Simulation summary

Task: estimate the Meep, on r2SCAN+U with the gap of HSE06 result for trigonal NiAsO₃ (space group #162).
Answer: wire grid's extinction ratio at 248 nm 17.1 dB and wire grid's transmittance at 248 nm 56 %

Q: What does Meep, on r2SCAN+U with the gap of VASP's G0W0 from r2SCAN give for double perovskite NiMnIn₂O₆ (gap: G0W0, wavelength: 248, period: 100, width: 30, height: 150)?
A: The wire grid's extinction ratio at 248 nm is 23.5 dB and the wire grid's transmittance at 248 nm is 49 %.

Task: estimate the Meep, on r2SCAN+U with the gap of HSE06 result for cubic Ba₂NiUO₆ (space group #225).
Answer: wire grid's extinction ratio at 248 nm 10.5 dB and wire grid's transmittance at 248 nm 68 %

Q: What does Meep, on r2SCAN+U with the gap of HSE06 give for NaV2O4 (space group Pmmn)?
A: The wire grid's extinction ratio at 248 nm is 7.2 dB and the wire grid's transmittance at 248 nm is 77 %.

Task: estimate the Meep, on r2SCAN with the gap of HSE06 result for tetragonal Sr₈Bi₄H₂O (space group #139).
Answer: wire grid's extinction ratio at 248 nm 24.6 dB and wire grid's transmittance at 248 nm 44 %

Task: estimate the Meep, on r2SCAN with the gap of HSE06 result for orthorhombic KSr₂BiO₅ (space group #71).
Answer: wire grid's extinction ratio at 248 nm 5.9 dB and wire grid's transmittance at 248 nm 70 %

Q: What does Meep, on r2SCAN with the gap of VASP's r2SCAN give for tetragonal Sr₂Ca₂Bi₂O (space group #139) (gap: own, wavelength: 248, period: 100, width: 30, height: 150)?
A: The wire grid's extinction ratio at 248 nm is 30.7 dB and the wire grid's transmittance at 248 nm is 44 %.